| formula | system | method | remark | average length of the stretching bonds [Å] |
|---|---|---|---|---|
| (101)-oriented alpha-cristobalite SiO₂ with 4.9 Q3 Si-OH surface sites per nm² | band of the Si-O stretch of OH bonded to Si (mixed with the bend of OH bonded to Si; motion of the slab's own bonds; 4 modes per cell) at the reacting site before the step O-H* + Hf(NEtMe)4 → O-Hf(NEtMe)3* + HNEtMe, slab model with a cell area of 1.6 nm² | rev-vdW-DF2 | - | 1.644 |
| (2×1)-reconstructed Si(100) surface with each dimer atom capped by a single H | band of the symmetric C-H stretch of CH3 bonded to C (one mode per cell) at the reacting site after the step Si-H* + Si(nPr)(OMe)3 → Si-Si(nPr)(OMe)2* + MeOH, slab model with a cell area of 1.2 nm² | rev-vdW-DF2 | the product may have lower forms | 1.103 |